Simulation summary

When substitutional Zr on the Nb site in TiTaNbMo6 in Fmm2, No. 42 (sublattice concentration 1/4) is calculated with HSE, the DOS near E_F (about ±0.4 eV) is 0.597 states/eV per atom.